When Ba4Tl3InAs4 in Cm is calculated with optPBE-vdW, the CBM effective mass is 0.38 m_0.
When ordered Ba0.5Sr0.5Zn2O3 in C2/m is calculated with TASK, the CBM effective mass is 0.35 m_0.
We ran DFT (PBEsol) on Mg3ZnSe4 in I-42m and found that its CBM effective mass is 0.16 m_0.
When ordered Ga0.5Al0.5P0.25Sb0.75 in Fmm2 is calculated with MS1, the CBM effective mass is 0.14 m_0.